OH-terminated α-cristobalite SiO2(101), 4.9 single SiOH/nm², reaction O-AlMeCl* + OH → O-AlCl(OH)* + Me (ligand's substitution by a radical; following O-H* + AlMe2Cl → O-AlMeCl* + CH4; the grafted Al is bonded to one O and one OH of the surface), 1.63 nm² cell by r2SCAN+rVV10 (remark: the saddle may be that of another motion) -> zero-point correction to the transition-state energy (relative to the separated reactants) 0.08 eV
Si–Si bond scission by HF2⁻ in water for the silicon model cluster SiH(SiH3)2–SiH3, 2 further explicit waters, etchant at 1 mol/L, associative path by DLPNO-CCSD(T)/CBS//B3LYP-D4 plus ωB97M-V/SMD solvation (remark: this method missed its lab check) -> Gibbs energy of the reactant complex relative to the separated reactants (25 °C) 32.4 kJ/mol, Gibbs energy of the first transition state relative to the separated reactants (Si-F forms, 25 °C) 84.5 kJ/mol, Gibbs energy of the first intermediate relative to the separated reactants (adduct, 25 °C) 76.5 kJ/mol, Gibbs energy of the second transition state relative to the separated reactants (Si-Si breaks, 25 °C) 111.4 kJ/mol, Gibbs energy of the second intermediate relative to the separated reactants (with the bond broken and a new group on the center, 25 °C) 116.5 kJ/mol, Gibbs energy of the third transition state relative to the separated reactants (H transfer, 25 °C) 118.6 kJ/mol
cubic yttria, Ti_{Y}, on the Y site with 6 O neighbours at a mean 2.28 Å, net spin 0 μB at charge +1 and 1 μB at charge 0 by DD-r2SCAN (remark: the host also self-traps holes; such barriers missed their lab check, and real ones can be far lower) -> classical capture barrier from the configuration-coordinate curves (hole capture at charge 0) 1.65 eV, Marcus capture barrier (hole capture at charge 0) 1.52 eV
ruthenium aluminide (space group #221), pair of Ti atoms, each substituting for Al,, CsCl type structure, 108-site supercell, 4.24 Å apart, on lattice sites 4.22 Å apart, sharing 2 host neighbours by DFT (r2SCAN) -> change in the relaxation volume on pairing 0.1 Å³, largest displacement of a host atom 0.03 Å, Bader charge of Ti 1.46 e, shortest Ti-Ru distance 2.60 Å, displacement of Ti off the lattice site 0.01 Å